aqueous [CuF4(H2O)2]⁻, octahedral, triplet
functional: B3LYP-D4/C-PCM with 12 explicit outer waters
mean distance from copper to the coordinated fluorine atoms: 1.925 Å
average copper–water bond length: 2.021 Å
number of hydrogen bonds accepted from the solute by outer-shell water molecules: 4
H-bond count with outer waters (solute as acceptor): 7